## low-density a-InGaZnO4 (ρ = 5.53 g/cm³), O atom (neighbours Ga at 1.87 Å (which has 4 O), Ga at 2.04 Å (4 O), In at 2.16 Å (4 O); 1.81 Å from the defect) at an O vacancy (charge +2; the missing O was bonded to 3 In and 1 Ga; nearest metals Ga at 2.1 Å, In at 2.3 Å, In at 2.6 Å, In at 2.6 Å and Ga at 3.3 Å)
LAK on r2SCAN geometries results
remark: such values missed their lab check; a learned potential made the glass; includes a lasting rearrangement of the glass
NQCC C_Q for ¹⁷O: 5.94 MHz
electric field gradient asymmetry parameter: 0.45

## a-In–Ga–Zn–O with cation ratio In:Ga:Zn = 2:1:1, O atom (bonded to 2 In, 1 Ga and 1 Zn; 3.27 Å from the defect) at an O vacancy holding two H (charge +2; as one H on metal and a hydroxyl; the missing O was bonded to 1 In, 1 Ga and 2 Zn; nearest metals In at 1.8 Å, Zn at 2.0 Å, Zn at 2.2 Å, Ga at 2.4 Å and Zn at 3.6 Å)
HSE06 on r2SCAN geometries results
remark: such values missed their lab check; a learned potential made the glass
NQCC C_Q for ¹⁷O: -3.27 MHz